CoNi4 [I4/m, no. 87] | DFT (PBEsol) | density of states within about 0.2 eV of the Fermi energy 1.313 states/eV per atom | electron spin polarization in an energy window around EF -73.82 % | shear modulus (VRH average) 116.5 GPa | Young's modulus (Voigt–Reuss–Hill average) 299.6 GPa | single-crystal elastic constant C11 361.5 GPa | single-crystal elastic constant C12 153.7 GPa
Zr3Pd2NiAl3 [P-62m, no. 189] | HSE06 hybrid DFT | density of states within about 0.4 eV of the Fermi energy 0.319 states/eV per atom